Simulation summary

The (001) surface of SmMoFe11 [No. 44] was studied in DFT-r2SCAN, where its surface energy equals 2.17 J/m2.
The (10-11) surface of Li4MgGe [No. 191] was studied in DFT-r2SCAN, where its surface energy equals 0.70 J/m2.
Within DFT-r2SCAN, the (331) surface of Ni2Zn3Si [No. 227] (ISPIN = 1) is found to have a surface energy of 1.64 J/m2.
Within DFT-r2SCAN, the (111) surface of Zr6Pd7Al16 [No. 225] is found to have a surface energy of 1.71 J/m2.
The (101) surface of FeAl6 [No. 63] (ISPIN = 1) was studied in DFT-r2SCAN, where its surface energy equals 1.28 J/m2.
The (0001) surface of arsenic pentafluoride [No. 194] was studied in r2SCAN+rVV10, where its surface energy equals 0.15 J/m2.
Within DFT-r2SCAN, the (101) surface of NaLiS [No. 129] is found to have a surface energy of 0.46 J/m2.
The (10-11) surface of Ti3ON [R3c] was studied in DFT-r2SCAN, where its surface energy equals 2.23 J/m2.
The (20-3) surface of Fe2Co5 [No. 12] was studied in DFT-r2SCAN, where its surface energy equals 2.55 J/m2.
The (101) surface of BaAu3Sb [No. 129] was studied in DFT-r2SCAN, where its surface energy equals 0.51 J/m2.
The (11-22) surface of ZrRhSn [P-62c] was studied in DFT-r2SCAN, where its surface energy equals 1.42 J/m2.
The (101) surface of wülfingite (zinc(II) hydroxide) was studied in r2SCAN+rVV10, where its surface energy equals 0.70 J/m2.
The (11-2) surface of Ba5Bi2O2 [C2/m] was studied in r2SCAN+rVV10, where its surface energy equals 0.55 J/m2.
Within DFT-r2SCAN, the (110) surface of BaSrYNbO6 [No. 216] is found to have a surface energy of 1.42 J/m2.
The (100) surface of Ba3AlSb3 [No. 64] was studied in DFT-r2SCAN, where its surface energy equals 0.34 J/m2.
Within DFT-r2SCAN, the (110) surface of BiTa2O6F [No. 74] (remark: perhaps lowered by a distortion) is found to have a surface energy of 0.76 J/m2.